DFT results

- InB5PSb5 [P3m1]: AM05 N(E) within ~0.4 eV of E_F 0.219 states/eV per atom
- RhPt5Ru4 [P4/mmm, tetragonal]: MACE-MPA-0 (machine-learned potential) frequency of the lowest Γ-point optical mode (negative values denote imaginary frequencies) 50.58 cm⁻¹
- SrV10O15 [Cmce], +2% uniaxial strain along [010]: r²SCAN (remark: doubtful) frequency of the lowest Γ-point optical mode (negative values denote imaginary frequencies) 38.59 cm⁻¹
- FeRh4ZnIn2 [P4/mmm, tetragonal]: HSE06 calculated band gap 0.00 eV
- Pd2AgCu2In [P-6m2, hexagonal], P = 4 GPa: MS1 N(E) within ~0.2 eV of E_F 0.353 states/eV per atom
- Fe3Rh2PtNi2 [Cm, monoclinic]: r²SCAN N(E) within ~0.2 eV of E_F 0.794 states/eV per atom, degree of spin polarisation around E_F -58.11 %, largest on-site spin moment 3.232 μB
- PbSn2Se3 [Immm, orthorhombic], +0.75% equibiaxial strain in (001): r2SCANh energy relative to the unstrained structure 1.221 meV/atom, average in-plane stress (tensile positive) 1.027 GPa
- VWSi2C4 [P3m1, trigonal]: WC (remark: doubtful: it includes the strain energy of another functional's geometry) ΔE_f 0.09 eV/atom
- TiMoVO6 [P-31c, trigonal], fixed TiMoTaO6 cell: PBEsol calculated band gap 0.00 eV
- TiPtNiGa [F-43m, cubic]: HSE06 N(E) within ~0.2 eV of E_F 0.535 states/eV per atom, Fermi-surface average of v_F 4.498 10⁵ m/s
- AuCl3 [P2_1/c, monoclinic], strained +4.5% in shear between [001] and [010]: mBJ calculated smallest direct gap 1.921 eV
- CH4Bi2O [P-42_1m, tetragonal], P = 3 GPa: HISS N(E) within ~0.4 eV of E_F 0.146 states/eV per atom